Computed values

[Boltzmann equation in r²SCAN] O4SbSc (Cmmm), temperature: 300: r2SCAN direction-averaged lattice thermal conductivity κ_L at 300 K = 34.3 W/m-K
[r²SCAN+rVV10] C2N4NaSc (P2/m): magnetic moment per atom = 0.0 Bohr magnetons per atom